Within HSE06 ΔSCF on r2SCAN geometries, a Zn atom (with a share of the trapped electrons; neighbours O at 1.96, 2.21 and 2.31 Å; nearest metal Zn at 2.53 Å; 1.57 Å from the defect) at an O vacancy holding one H (charge -1; as H on metal; the missing O was bonded to 2 Ga and 2 Zn; nearest metals Zn at 1.3 Å, Zn at 1.6 Å, Ga at 2.3 Å, In at 2.8 Å and Ga at 3.2 Å) in amorphous phase of InGaZnO$_{4}$ (3 K/ps quench) (remark: not checked against measurements; a learned potential made the glass; it may ionize in a larger cell; metals trap two of the electrons, and in HSE06 such forms are almost never as stable as charge +1; without the cell's charged background, about 0.2 eV higher per unit of positive charge) is found to have a Zn 2p binding energy relative to the average for zinc in the defect-free film of -0.29 eV.